InAlP2 (P-4m2) containing 1.4×10²¹ Mg atoms/cm³ in place of 12.5% of the In atoms (long-range-ordered alloy, regularly spaced neutral dopants, constrained to the pristine r2SCAN cell, no SO coupling) was studied in r2SCAN meta-GGA (remark: not checked against measurements), where its v_doped/v_undoped (band velocity at the Fermi surface, supercell folding corrected) equals 0.91, its spectral weight retained by the unfolded band at E_F equals 89 %, its contribution of magnesium orbitals to the band on the Fermi surface (FS) equals 1.2 % and its site-projected band weight at the Fermi surface (replaced atom, before doping) equals 2.2 %.

Within HSE06 on r²SCAN geometries, CdTe (F-43m) with Br on 6.25% of the Te sites (9.0×10²⁰ cm⁻³) (periodic array of neutral dopants, at the undoped r2SCAN+rVV10 lattice, no spin-orbit coupling) (remark: not checked against measurements) is found to have a v_doped/v_undoped (band velocity at the Fermi surface, supercell folding corrected) of 0.98, a spectral weight retained by the unfolded band at E_F of 74 %, a contribution of bromine orbitals to the band on the Fermi surface (FS) of 4.0 % and a site-projected band weight at the Fermi surface (replaced atom, before doping) of 2.9 %.

Within HSE06 on r²SCAN geometries, MgZnO2 (Pmc21) with Ga on 12.5% of the Zn sites (2.6×10²¹ cm⁻³) (ordered alloy, periodic array of neutral dopants, at the undoped r2SCAN lattice, no spin-orbit coupling) (remark: not checked against measurements) is found to have a v_doped/v_undoped (band velocity at the Fermi surface, supercell folding corrected) of 1.05, a spectral weight retained by the unfolded band at E_F of 97 %, a contribution of gallium orbitals to the band on the Fermi surface (FS) of 7.0 % and a site-projected band weight at the Fermi surface (replaced atom, before doping) of 3.9 %.

F-43m SiGe containing 3.7×10²⁰ cm⁻³ of Mn_Si defects (1.56% of Si sites) (long-range-ordered alloy, regularly spaced neutral dopants, constrained to the pristine r2SCAN cell, no SO coupling) was studied in LAK on r²SCAN geometries (remark: not checked against measurements), where its conduction band velocity normalized to the undoped band's at the level one electron per dopant would reach (corrected for the dopant array's band folding) equals 0.98, its spectral weight of the unfolded conduction band at the hypothetical E_F for n = N_dopant equals 94 %, its fraction of conduction-band weight on manganese at the level one electron per dopant would fill to equals 5.8 % and its wavefunction weight of the undoped conduction band on the replaced atom, at the nominal Fermi level for one electron per impurity atom equals 0.7 %.